DFT results

GaIn₄N₄Sb (space group R3m, rhombohedral) by DFT-r2SCAN (remark: doubtful) => DOS near E_F (about ±0.2 eV) 0.105 states/eV per atom
δ-SnAu (space group P6₃/mmc, hexagonal) by DFT-HSE06 => DOS near E_F (about ±0.2 eV) 0.305 states/eV per atom, mean magnitude of the group velocity on the Fermi surface 12.60 10⁵ m/s
F (space group I4/m) by r²SCAN+D3(BJ) (remark: without LO-TO splitting) => ω_max(Γ) 1033 cm^-1
Cu₃Ir (space group P6̄m2, hexagonal) by DFT-r2SCAN => DOS near E_F (about ±0.2 eV) 0.619 states/eV per atom, free-carrier plasma energy averaged over all directions 7.238 eV, intraband plasma frequency ω_p (E ∥ ab) 7.810 eV, Drude plasma energy ħω_p along the c axis 5.932 eV, ρ_0λ averaged over transport directions 7.123 10⁻¹⁶ Ω m², basal-plane ρλ 6.019 10⁻¹⁶ Ω m²
Bi₃AsS₆ (space group R3m, rhombohedral) by rVV10 => V/N 25.4 Å³ per atom
AlGaIn₃N₅ (space group Cm, monoclinic) by DFT-HSE06 => V/N 13.5 Å³ per atom
AlIn₃As₄ (space group R3m, rhombohedral), +2.4% uniaxial deformation along [112̄0], cell otherwise fixed by DFT-r2SCAN => lowest zone-center optical phonon frequency (negative if imaginary) 38.68 cm^-1
Ag5In (space group P-62m) by DFT-r2SCAN => V/N 17.9 Å³ per atom
B3AlP2Sb2 (space group P3m1) by DFT-HSE06 => transverse wave speed c_T in a polycrystalline solid 4.371 km/s, Debye temperature derived from elastic moduli 559.1 K
RuHf₂ (space group P4/mmm, tetragonal) by DFT-HSE06 (remark: without LO-TO splitting) => ω_max(Γ) 209 cm^-1
Na₂HOCl (space group P2₁/m, monoclinic) by DFT-PBEsol => E_form -1.56 eV atom⁻¹
W₂VNb (space group Fm3̄m, cubic) by rev-vdW-DF2 => V/N 15.6 Å³ per atom
Au₃PS₄ (space group I4̄2m, tetragonal) by DFT-HSE06 (remark: doubtful: it includes the strain energy of another functional's geometry) => E_form 0.01 eV atom⁻¹
Hf4InAl (space group P-6m2) by DFT-PBEsol => E_form -0.21 eV atom⁻¹
AlTiH₆ (space group R3̄, rhombohedral) by PET-OMat-S (machine-learned potential) (remark: doubtful: it relaxed to a cell whose proportions differ from the given one's by over 8%) => V/N 8.6 Å³ per atom
AlIn₃O₆ (space group P6̄m2, hexagonal) by GW (G₀W₀@HSE06) => calculated bandgap energy 3.35 eV
Ca₄AsSe₂Cl (space group I4/mmm, tetragonal) by DFT-HSE06 => calculated bandgap energy 2.30 eV
BiLuLi₂Te₄ (space group P2/m, monoclinic) by optB88-vdW => m_h* (harmonic average over directions) 0.281 mₑ
InZnF₆ (space group R3̄, rhombohedral), +5.4% shear deformation between [0001] and [11̄00] by PET-MAD-S 1.6 (machine-learned potential) (remark: without LO-TO splitting) => ω_max(Γ) 528 cm^-1
Al₃InAs₂Sb₂ (space group R3m, rhombohedral) by r²SCAN+rVV10 => m_h* (harmonic average over directions) 0.195 mₑ
RuYK₂O₆ (space group Fm3̄m, cubic) by DFT-PBEsol => bulk modulus K 130 GPa
wurtzite BAs (space group P63mc), -0.5% biaxial strain in the (10-10) plane by GFN1-xTB (tight binding) => calculated lowest direct bandgap 2.512 eV [observed: unstrained BAs (F-43m): smallest direct gap = 4.12 eV (298 K, ellipsometry)]
Sn₂HgPbSe₄ (space group Pmmm, orthorhombic) by DFT-PBEsol => E_form -0.38 eV atom⁻¹
BeCd3Se4 (space group P-43m) by DFT-r2SCAN => V/N 25.4 Å³ per atom
MgLu3N (space group Pm-3m) by DFT (LDA) => V/N 19.8 Å³ per atom
SnCu₂Sb (space group R3̄m, rhombohedral) by MACE-MPA-0 (machine-learned potential) => elastic modulus C11 89.20 GPa, elastic modulus C12 59.48 GPa, elastic modulus C13 63.15 GPa, elastic modulus C33 69.00 GPa, elastic modulus C44 19.52 GPa
ZrNa₂K₂Se₄ (space group C2/m, monoclinic) by DFT-PBEsol => m_h* (harmonic average over directions) 0.524 mₑ, polycrystalline shear modulus in the Voigt-Reuss-Hill approximation 9.97 GPa, Young's modulus (Voigt–Reuss–Hill average) 25.53 GPa, VRH Poisson's ratio 0.280, polycrystalline longitudinal elastic wave velocity v_l 3.089 km/s
BiIn₂SbS₆ (space group Pmn2₁, orthorhombic), +1.5% (100) biaxial strain by DFT-PBEsol => elastic strain energy 2.049 meV/atom, mean in-plane stress σ_∥ (positive = tensile) 0.895 GPa
C₂H₆Zn (space group P2₁/c, monoclinic), 1 GPa by rVV10 (remark: without LO-TO splitting) => ω_max(Γ) 3041 cm^-1
Ba2CuNiGe6 (space group Amm2), at 4 GPa by r²SCAN+SOC => V/N 19.7 Å³ per atom
Sn₂Ge₃S₂Te₃ (space group Cm, monoclinic), +1% strain applied along the [100] axis by DFT-HSE06 => calculated bandgap energy 0.73 eV
Mg₄SSe₂Te (space group Pmm2, orthorhombic) by DFT-PBEsol => polycrystalline shear modulus in the Voigt-Reuss-Hill approximation 14.31 GPa, Young's modulus (Voigt–Reuss–Hill average) 38.92 GPa, VRH Poisson's ratio 0.360, polycrystalline longitudinal elastic wave velocity v_l 4.514 km/s, transverse wave speed c_T in a polycrystalline solid 2.111 km/s